First-principles data

crystal; symmetry; system; functional; remark; result
Zr5FeSb3; P63/mcm, hexagonal; Co_Fe, site fraction 1/4; r2SCAN; doubtful; net magnetic moment of the simulation cell (spin only) 6.42 μB
MnNiN2 (110) surface; I-42d, tetragonal; 7.5 Å slab; r2SCAN; -; surface energy per unit area 1.48 J/m2
RuCoNiAl; -; (100) film, about 7 Å thick; PBEsol+DMFT; -; "maximum long-time d-shell magnetic moment in the paramagnetic phase 1.124 μB; largest instantaneous d-shell magnetic moment 1.687 μB; quasiparticle mass enhancement 2.078"
MgRh2Al; P4/mmm, tetragonal; -; PET-OMAD-S (machine-learned potential); -; "c44 90.62 GPa; Poisson's ratio (Hill) 0.261; longitudinal sound speed in the polycrystalline material 5.849 km/s; isotropic aggregate V_S 3.327 km/s; elastic Debye temperature θ_D 458.7 K"